Simulation summary

When migration of the boron interstitial in zinc-blende InP (3+ charge state) is calculated with HSE06 hybrid DFT (remark: The lowest form's or the saddle's largest moves, in the smaller cell and then in HSE06, add up to over 0.8 Å, so HSE06's value is less sure), the ΔEm for 3D migration is 1.34 eV.
When migration of the argon interstitial in ordered crystalline ZnGaInO4 (neutral charge state) is calculated with r2SCAN meta-GGA, the E_mig along [0 1 0] is 0.68 eV, the diffusion barrier in the (0 0 1) plane (upper limit) is 1.34 eV and the upper limit of the migration energy for three-dimensional diffusion is 3.37 eV.
When migration of the tantalum interstitial in zinc-blende ZnTe (1+ charge state, unpaired electrons: 2) is calculated with RPA+ on r2SCAN's orbitals (remark: The search reached its limit of time before it had tried every likely hop, so a lower path is likelier than usual; this method missed its lab check), the ΔEm for three-dimensional migration is 1.26 eV.
When diffusion of the Zr_Sc-V_Sc complex in bixbyite Sc2O3 (2- charge state) is calculated with HSE06 hybrid DFT, the ΔEm for 3D migration is 3.09 eV and the energy of the highest saddle point for an impurity jump is 3.09 eV.
When migration of the oxygen interstitial in zinc-blende BAs (neutral charge state) is calculated with r2SCAN meta-GGA, the ΔEm for 3D migration is 2.47 eV.
When migration of the tin interstitial in zinc-blende GaP (neutral charge state) is calculated with HSE06 hybrid DFT, the ΔEm for three-dimensional migration is 1.09 eV.
We ran HSE06 hybrid DFT on migration of the aluminum interstitial in orthorhombic Si2N2O (3+ charge state) (remark: this method missed its lab check) and found that its migration energy Em parallel to [0 0 1] is 0.83 eV.
We ran RPA+ on HSE06's orbitals on migration of the phosphorus interstitial in zinc-blende ZnS (1- charge state) (remark: this method missed its lab check) and found that its ΔEm for three-dimensional migration is 0.82 eV.